First-principles data

Compound  Space group  System  measured  Functional  Remark  Result
AsB₄N₂P  P3m1, #156  -  -  DFT-PBE  -  formation enthalpy -0.02 eV atom⁻¹
Ba₂ZrTiO₆ (barium zirconium titanium oxide)  Fm3̄m, #225  -  -  DFT-PBE  -  average electronic part of the relative permittivity 5.635; direction-averaged n(0) 2.374; birefringence Δn (n_e − n_o) 0.000
WRuO₄ (tungsten ruthenium oxide)  Cmmm, #65  (100) slab, 13.5 Å film  -  DFT-PBEsol  -  electronic DOS in a window of about ±0.2 eV centered on the Fermi energy 0.570 states/eV per atom
SrHfO3  Pnma  neutral Sr vacancy, 40-atom cell, from the pure elements  -  SevenNet-0+D3(BJ) (machine-learned potential)  -  defect formation energy 8.63 eV
IrRu2NiGe2  P-4m2  (001) surface, 12.5 Å film  -  DFT-PBEsol  -  computed band-gap energy 0.00 eV
Al₆C₃N₂  R3̄m, #166  substitutional S on the N site, 1 in 6  -  DFT-PBEsol  doubtful: it includes the strain energy of another functional's geometry  substitution energy 1.58 eV
Fe2Co  Fmmm  (010) surface, 4.0 Å film  -  DFT-PBE  -  net magnetization 2.43 μB per atom
TiSn₂S₆ (titanium tin sulfide)  C2/m, #12  two-dimensional structure, 1 layer  -  PBE+D3(BJ)  -  conduction band minimum below the vacuum level 5.79 eV
CsHSeO4  P21/c  -  -  SevenNet-0 (machine-learned potential)  -  formation enthalpy -1.17 eV atom⁻¹
indium (In)  I4/mmm, #139  (001) slab, 15.7 Å film  In (tetragonal, I4/mmm): work function 4.12 eV  vdW-DF-cx  -  E_vac − E_F 4.00 eV
MgO  Fm-3m  (110) surface, 11.9 Å film  MgO (Fm-3m): ionisation energy 9.1 eV (UPS)  DFT-PBEsol  -  E_vac − E_VBM 4.69 eV
WMoTe₄ (tungsten molybdenum telluride)  Cm, #8  two-dimensional structure, 3 layers  -  PBE+D3(BJ)  doubtful  E_vac − E_VBM 4.68 eV
AlBiO₃ (aluminum bismuth oxide)  R3̄, #148  (112̄0) slab, 10.1 Å film  -  DFT-PBEsol  -  ⟨d_NN⟩ 1.918 Å; slab thickness between the outermost nuclei 9.284 Å; shortest interatomic distance 1.765 Å
Al₄AsP₂Sb  R3m, #160  (112̄0) slab, 10.0 Å film  -  DFT-PBEsol  -  computed smallest valence-to-conduction band gap at the same k-point 0.723 eV
B1 sodium chloride  -  (110) slab, 12.1 Å film  NaCl (Fm-3m): electron affinity 0.5 eV (single crystal, from Ag vacuum threshold minus Ag contact barrier, internal photoemission threshold)  MS2  -  conduction band minimum below the vacuum level 1.64 eV
WMoO6  Pm  sheet, 2 layers  -  DFT (LDA)  doubtful  conduction band minimum below the vacuum level 8.30 eV
TiMo intermetallic  Cmmm, #65  (100) slab, 7.8 Å film  -  DFT-PBEsol  -  electronic DOS in a window of about ±0.2 eV centered on the Fermi energy 1.217 states/eV per atom
1T-hafnium disulfide  P3̄m1, #164  two-dimensional structure, 2 layers  -  DFT (LDA)  -  conduction band minimum below the vacuum level 5.50 eV
wurtzite aluminum nitride  P6₃mc, #186  (112̄0) slab, 9.4 Å film  AlN (wurtzite, P63mc): electron affinity 1.9 eV (298 K)  DFT-PBEsol  -  conduction band minimum below the vacuum level 2.89 eV
YNi2B2C  I4/mmm  Cu substituting for Ni, 25% Cu  -  DFT (LDA)  -  electronic DOS in a window of about ±0.4 eV centered on the Fermi energy 0.447 states/eV per atom
RhCd₂ intermetallic  P4/mmm, #123  substitutional Pd on the Rh site, under -0.8% of biaxial strain in the (001) plane, 25% Pd  -  DFT-PBE  -  electronic DOS in a window of about ±0.4 eV centered on the Fermi energy 0.316 states/eV per atom
InPS₄  I4̄, #82  neutral In vacancy defect, 30-atom cell  -  HSE06@PBE  doubtful  net μ_spin per cell 1 Bohr magnetons; maximum site-projected spin moment 0.191 Bohr magnetons
LiZn5  P-62m  -  -  DFT-PBE  -  electronic DOS in a window of about ±0.4 eV centered on the Fermi energy 0.220 states/eV per atom; G_H 33.91 GPa; E_Hill 86.10 GPa; maximum zone-centre phonon frequency ω_max of the modelled cell 375.0 cm-1; isotropically averaged Drude plasma energy 7.333 eV; ab-plane unscreened plasma frequency 6.984 eV
MoS₃SeTa  P3m1, #156  -  -  DFT (LDA)  -  electronic DOS in a window of about ±0.4 eV centered on the Fermi energy 0.359 states/eV per atom